Computed values

monoclinic BaSeAs2O8 [C2/m, No. 12] was studied in BLYP+D3, where its formation energy equals -1.30 eV per atom.
Within MACE-MPA-0 (machine-learned potential), Sc replacing Hf in monoclinic Sr2HfSnO6 [P21/c, No. 14] (site fraction 1/4) is found to have a substitution energy of 1.92 eV.
Within r2SCAN, cubic Rh3Ga [Pm-3m, No. 221] is found to have a lattice constant a of 3.806 Å, a density of 11.40 g/cm³, a mean distance to the nearest neighbour of 2.691 Å and a shortest distance between two atoms of 2.691 Å.
Within PET-MAD-S 1.6 (machine-learned potential), monoclinic Hg6Zn3Cd3Se4Te8 [C2, No. 5] is found to have a formation energy of -0.44 eV per atom.
RbLiPbCl6 [P312] was studied in r2SCAN, where its volume equals 30.9 Å³ per atom.
Sn substituting for As in In4P3As [Pmm2] (1 in 4) was studied in r2SCAN, where its lattice constant a equals 4.222 Å, its lattice constant b equals 8.466 Å, its lattice constant c equals 5.995 Å, its mean distance from the doped site to its 4 nearest neighbours equals 2.735 Å and its change in volume per atom equals 1.419 %.
A neutral Ti vacancy (site 2 of 3) in monoclinic Ti5In2 [C2/m, No. 12] (supercell of 28 atoms, under titanium-rich conditions) was studied in r2SCAN, where its formation energy equals 2.10 eV.
Co3Si [Cmcm] was studied in PET-OMat-S (machine-learned potential), where its formation energy equals -0.33 eV per atom.
Within r2SCAN, La replacing Ba in rhombohedral BaCu [R-3m, No. 166] (site fraction 1/14) is found to have a substitution energy of 0.06 eV.
Within SOGGA11, a neutral Te vacancy (site 1 of 4) in monoclinic SnGe5Te6 [Pm, No. 6] (24-atom supercell, referenced to the pure elements) (remark: doubtful: it includes the strain energy of another functional's geometry) is found to have a formation energy of 2.13 eV.
Within BEEF-vdW, neutral B in an interstitial position in monoclinic TaNb6C3N4 [Cm, No. 8] (42-atom supercell) is found to have a density of states within about 0.4 eV of the Fermi level of 0.375 states/eV per atom.
B replacing C in hexagonal Y2CN2O2 [P63/mmc, No. 194] (site fraction 1/6) was studied in optB88-vdW, where its net spin moment of the cell equals 1 μB and its largest spin moment on one atom equals 0.336 μB.